Computed values

With r2SCAN+rVV10, we obtain for the (11-20) surface of Ta3Ru4Al (space group R-3m) (10.9 Å film) an E_vac − E_F of 4.78 eV.
Calculations on the (10-10) surface of Zr3CoAl3Sn2 (space group P-62m) (12.1 Å film) with PBEsol yield an E_vac − E_F of 3.79 eV.
Calculations on a rock-salt americium phosphide(1 1 0) slab (8.0 Å thick film) with r2SCAN yield an E_vac − E_F of 3.36 eV.
Calculations on a cubic MoNb2Ti(1 1 0) slab (space group Fm-3m) (6.8 Å thick film) with SG4 yield an E_vac − E_F of 4.51 eV.
With PBEsol, we obtain for the (100) surface of V5Sn (space group Cmmm) (6.5 Å film) an E_vac − E_F of 4.87 eV.
Calculations on a rhombohedral Y2PTe(11-20) slab (space group R-3m) (4.1 Å thick film) with GAM yield an E_vac − E_F of 2.98 eV.
With HSE06, we obtain for an orthorhombic ZnAu3Y3Mg2(0 1 0) slab (space group Amm2) (6.5 Å thick film) an E_vac − E_F of 3.21 eV.
Calculations on a monoclinic Mo2As3(0 0 1) slab (space group P21/m) (8.6 Å thick film) with LDA yield an E_vac − E_F of 4.87 eV.
Calculations on an orthorhombic Ta3HfSi2(1 1 0) slab (space group Fmm2) (6.6 Å thick film) with AM05 yield an E_vac − E_F of 3.66 eV.
Calculations on a (11-20)-oriented slab of AlCu2Co (approximately 8 Å thick, with Sn on the outermost Al sites) with PBEsol yield an E_vac − E_F of 4.42 eV.
With PBEsol, we obtain for a cubic RhNaF6(0 0 1) slab (space group Fm-3m) (12.5 Å thick film) an E_vac − E_F of 7.68 eV.
Calculations on the (110) surface of ScPtGaAl (space group Cmc21) (11.5 Å film) with optB88-vdW yield an E_vac − E_F of 3.65 eV.
With r2SCAN, we obtain for a tetragonal Au3Ti2(1 0 0) slab (space group P4/nmm) (6.7 Å thick film) (remark: doubtful) an E_vac − E_F of 4.12 eV.
Calculations on the (111) surface of MoZn3 (space group Pm-3m) (8.8 Å film) with PBEsol yield an E_vac − E_F of 4.54 eV.
Calculations on an orthorhombic FeSr2O3(0 0 1) slab (space group Immm) (12.4 Å thick film) with PBEsol (remark: doubtful) yield an E_vac − E_F of 1.26 eV.
Calculations on a tetragonal Pd2YGe2(1 0 0) slab (space group I4/mmm) (8.4 Å thick film) with r2SCAN yield an E_vac − E_F of 4.33 eV.
With HSE06, we obtain for an orthorhombic Co7Rh3(1 1 0) slab (space group Amm2) (3.9 Å thick film) an E_vac − E_F of 4.22 eV.
With r2SCAN, we obtain for an orthorhombic Co6TaTi5(0 1 0) slab (space group Cmmm) (6.3 Å thick film) (remark: doubtful) an E_vac − E_F of 4.18 eV.
With mBEEF, we obtain for the (11-20) surface of Mg2Pd3Sb (space group P-3m1) (9.1 Å film) an E_vac − E_F of 4.24 eV.
With HSE06, we obtain for a hexagonal RuY6Sb2(10-10) slab (space group P-62m) (21.1 Å thick film) an E_vac − E_F of 2.93 eV.
With vdW-DF-cx, we obtain for a tetragonal Ag2Ca3(1 0 0) slab (space group P4/mbm) (4.0 Å thick film) an E_vac − E_F of 2.78 eV.
Calculations on a tetragonal In2AuPd2(1 0 0) slab (space group P4/mbm) (11.1 Å thick film) with v2-sregTM yield an E_vac − E_F of 4.33 eV.
With r2SCAN, we obtain for a hexagonal Hg2U(11-20) slab (space group P6/mmm) (5.1 Å thick film) an E_vac − E_F of 3.93 eV.
Calculations on a tetragonal CuPd2Hf(1 1 0) slab (space group P4/mmm) (9.4 Å thick film) with HSE06 yield an E_vac − E_F of 4.29 eV.